CuScSnS$_3$ in #36
functional: an optimally tuned hybrid (PBE-based)
tuned share of exact exchange at short range: 26.9 %
spread of the Wannier function that it's tuned on: 2.31 Å²

FeSi-type CoGe
functional: r²SCAN
volume: 12.1 Å³/atom

CuBC$_4$N$_4$ in #215, (110)-oriented surface
functional: r²SCAN
ionization potential: 7.28 eV

Li$_3$VO$_4$ in #31
functional: HSE06 with spin-orbit coupling
excess of the least direct gap over the band gap by HSE06 with spin-orbit coupling: 0.06 eV
narrowing of HSE06's band gap by spin-orbit coupling: 0.00 eV